Formula, Case, Theory, Remark, Wall energy [mJ/m²], "Domain-to-domain polarization change, ΔP [μC/cm2]"
the 180° domain wall on (11-20) in wurtzite BN, "the armchair inversion boundary, at +2% biaxial strain across the polar axis", DFT (PBEsol), not checked against measurements, 854.9, 413.5